the gas-phase dissociative ionization e⁻ + TaFCl2 → TaFCl⁺ + Cl + 2 e⁻ | PBE0-D3(BJ)//ωB97X-D3(BJ) (remark: not checked against measurements; a ground state's spin is unsure) | thermochemical threshold energy at 0 K: 12.71 eV
fragmentation of an isolated LaO(OH) molecule into LaO⁻ and OH upon electron attachment | PBE0-D3(BJ)//ωB97X-D3(BJ) (remark: not checked against measurements) | thermochemical threshold energy at 0 K: 3.71 eV
gas-phase dissociative ionization e⁻ + Al(iPr)Cl2 → AlCl2⁺ + iPr + 2 e⁻ | ωB97M-V//ωB97X-D3(BJ) (remark: not checked against measurements) | thermochemical threshold energy at 0 K: 10.93 eV
the gas-phase dissociative electron attachment e⁻ + P(O)H → PH + O⁻ | ωB97M-V//ωB97X-D3(BJ) (remark: not checked against measurements) | thermochemical threshold energy at 0 K: 4.47 eV
the gas-phase dissociative electron attachment e⁻ + Sb(OMe) → Sb + OCH3⁻ | r2SCAN-D4//ωB97X-D3(BJ) (remark: not checked against measurements) | thermochemical threshold energy at 0 K: 1.00 eV
gas-phase dissociative ionization e⁻ + AlMe(AsH3) → Al(AsH3) + CH3⁺ + 2 e⁻ | ωB97M-V//ωB97X-D3(BJ) (remark: not checked against measurements) | thermochemical threshold energy at 0 K: 12.77 eV
dissociative electron attachment to gas-phase CoOBr yielding CoO⁻ + Br | ωB97M-V//ωB97X-D3(BJ) (remark: not checked against measurements; a ground state's spin is unsure) | thermochemical threshold energy at 0 K: 1.79 eV
electron-impact fragmentation of SnFI gas into the cation SnF⁺ and the atomic anion I⁻ | B2GP-PLYP-D3(BJ)//ωB97X-D3(BJ) (remark: not checked against measurements) | thermochemical threshold energy at 0 K: 7.15 eV
gas-phase dissociative ionization e⁻ + AcOMe → CH3C(O)OCH2⁺ + H + 2 e⁻, parent molecule: methyl acetate | B2GP-PLYP-D3(BJ)//ωB97X-D3(BJ) (remark: this method's mean absolute error is over its lab check's limit) | thermochemical threshold energy at 0 K: 11.23 eV
gas-phase dissociative ionization e⁻ + HfCl2(OtBu) → HfCl2 + OtBu⁺ (rearranged) + 2 e⁻ | ωB97M-V//ωB97X-D3(BJ) (remark: not checked against measurements) | thermochemical threshold energy at 0 K: 11.07 eV
gas-phase ion-pair formation e⁻ + c-C4H2F6 → C4HF6⁺ (SMILES FC1(F)[CH]C(F)(F)C1(F)F) (rearranged) + H⁻ + e⁻, parent molecule: 1,1,2,2,3,3-hexafluorocyclobutane | ωB97M-V//ωB97X-D3(BJ) (remark: not checked against measurements) | thermochemical threshold energy at 0 K: 12.06 eV
gas-phase dissociative ionization e⁻ + SnCp(OH) → Sn(OH) + Cp⁺ + 2 e⁻ | r2SCAN-D4//ωB97X-D3(BJ) (remark: not checked against measurements) | thermochemical threshold energy at 0 K: 10.80 eV
the gas-phase ion-pair formation e⁻ + TiCpCl2 → TiCpCl⁺ + Cl⁻ + e⁻ | ωB97M-V//ωB97X-D3(BJ) (remark: not checked against measurements) | thermochemical threshold energy at 0 K: 7.58 eV
gas-phase electron–SnH(SiH₃) collision process yielding the Sn(SiH₃)⁺ fragment ion, a neutral H atom and 2 free electrons | r2SCAN-D4//ωB97X-D3(BJ) (remark: not checked against measurements) | thermochemical threshold energy at 0 K: 9.77 eV
gas-phase dissociative electron attachment e⁻ + PH(tBu) → P(tBu) + H⁻ | CCSD(T)//ωB97X-D3(BJ) (remark: not checked against measurements) | thermochemical threshold energy at 0 K: 2.49 eV
gas-phase dissociative electron attachment e⁻ + Nb(NtBu)(OH) → Nb(OH) + NtBu⁻ | r2SCAN-D4//ωB97X-D3(BJ) (remark: not checked against measurements; a ground state's spin is unsure) | thermochemical threshold energy at 0 K: 4.89 eV